{"formula": "As₄Eu₃Ga₂", "sg": "C2/c", "xc": "DFT (PBE)", "largest atomic moment [μB]": 6.80, "magnetisation [T]": 1.05, "size of the spin polarisation at Fermi level [%]": 100, "lead of parallel spins over the best other order [meV per magnetic atom]": 12}
{"formula": "CuF₆Mn₂", "sg": "Pbcn", "xc": "r²SCAN+U", "remark": "the magnetic order is undecided", "largest atomic moment [μB]": 4.21, "magnetisation [T]": 0.00, "lead of parallel spins over the best other order [meV per magnetic atom]": -51}
{"formula": "NpF4", "sg": "C2", "xc": "DFT (r2SCAN)", "largest atomic moment [μB]": 2.62, "magnetisation [T]": 0.00, "lead of parallel spins over the best other order [meV per magnetic atom]": -1}
{"formula": "RbCo2F6", "sg": "F-43m", "xc": "r²SCAN+U", "largest atomic moment [μB]": 3.13, "magnetisation [T]": 0.09, "lead of parallel spins over the best other order [meV per magnetic atom]": -105.8}
{"formula": "O₆Rb₂TcU", "sg": "Fm3̄m", "xc": "DFT (r2SCAN)", "largest atomic moment [μB]": 1.61, "magnetisation [T]": 0.00, "lead of parallel spins over the best other order [meV per magnetic atom]": -40}
{"formula": "AsGdPd", "sg": "R3m", "xc": "DFT (r2SCAN)", "remark": "the magnetic order is undecided", "largest atomic moment [μB]": 7.04, "magnetisation [T]": 0.43, "size of the spin polarisation at Fermi level [%]": 70, "lead of parallel spins over the best other order [meV per magnetic atom]": -3}
{"formula": "Ru₂Y", "sg": "Fd3̄m", "xc": "DFT (r2SCAN)", "largest atomic moment [μB]": 0.20, "magnetisation [T]": 0.07, "size of the spin polarisation at Fermi level [%]": 44, "lead of parallel spins over the best other order [meV per magnetic atom]": 3}
{"formula": "FeF5", "sg": "Cmcm", "xc": "r²SCAN+U", "largest atomic moment [μB]": 2.41, "magnetisation [T]": 0.00, "lead of parallel spins over the best other order [meV per magnetic atom]": -1.4}
{"formula": "FeGe₃La", "sg": "I4mm", "xc": "DFT (r2SCAN)", "largest atomic moment [μB]": 1.70, "magnetisation [T]": 0.14, "size of the spin polarisation at Fermi level [%]": 7, "lead of parallel spins over the best other order [meV per magnetic atom]": 49}
{"formula": "Ca2YbBe3Si3", "sg": "P-6m2", "xc": "DFT (r2SCAN)", "largest atomic moment [μB]": 0.31, "magnetisation [T]": 0.00, "size of the spin polarisation at Fermi level [%]": 70}
{"formula": "Ra4CoO5", "sg": "P4/nmm", "xc": "DFT (r2SCAN)", "largest atomic moment [μB]": 2.39, "magnetisation [T]": 0.00}
{"formula": "CoF₆Fr₂Rb", "sg": "Fm3̄m", "xc": "r²SCAN+U", "remark": "the magnetic order is undecided", "largest atomic moment [μB]": 3.16, "magnetisation [T]": 0.00, "lead of parallel spins over the best other order [meV per magnetic atom]": 0.0}
{"formula": "Li₄Mn₅O₁₀", "sg": "C2/m", "xc": "r²SCAN+U", "largest atomic moment [μB]": 3.30, "magnetisation [T]": 0.00, "size of the spin polarisation at Fermi level [%]": 0.0, "lead of parallel spins over the best other order [meV per magnetic atom]": -27}
{"formula": "Al₃Eu₂Sn₃", "sg": "Pmmm", "xc": "DFT (r2SCAN)", "largest atomic moment [μB]": 6.76, "magnetisation [T]": 0.00, "size of the spin polarisation at Fermi level [%]": 0.0, "lead of parallel spins over the best other order [meV per magnetic atom]": -28}
{"formula": "ZnIrF7", "sg": "C2/m", "xc": "DFT (PBE)", "largest atomic moment [μB]": 0.82, "magnetisation [T]": 0.00, "lead of parallel spins over the best other order [meV per magnetic atom]": -1}
{"formula": "Cs3CoO3(O2)", "sg": "C2/m", "xc": "r²SCAN+U", "largest atomic moment [μB]": 2.84, "magnetisation [T]": 0.00, "lead of parallel spins over the best other order [meV per magnetic atom]": -207}